First-principles data

r2SCAN+D3(BJ)-ATM gives MgZn3Se4 (space group Pm) a cell volume per atom of 23.3 Å3/atom.
r2SCAN predicts that Ca₄MgAg (space group P4/mmm) has a cell volume per atom of 33.0 Å3/atom.